According to HSE06 hybrid DFT, Zn4Ta2O9 in P-3c1 has a formation energy from the elements of -2.2 eV atom⁻¹.